Compound, Symmetry, System, Theory, Carbon-13 contact hyperfine coupling [MHz], Dipolar ¹³C hyperfine coupling constant T (A∥ = a_iso + 2T) [MHz], Local spin population from Voronoi analysis [electrons]
4H-SiC, "P63mc, No. 186", "C–C complex (C_Si–C_i), 4H polytype, charge +1, spin 1/2, on the quasi-cubic site of Si, about Cs symmetry, nucleus: C with 1 C at 1.47 Å and 3 Si at 1.90 to 2.02 Å, 2.34 Å from the atom with the most spin", PBEsol on HSE06 geometries, 51.1, 3.89, 0.043